Computed values

Within HSE06, Ni_{Ti} in rutile TiO2 (charge +1, spin 1/2, about C1 symmetry) (remark: this charge is never the stable one; the ground state is unsure) is found to have a net unpaired spin on all nickel atoms combined of -0.03 electrons, a net unpaired spin on all oxygen atoms combined of 1.07 electrons and a net unpaired spin on all titanium atoms combined of -0.04 electrons.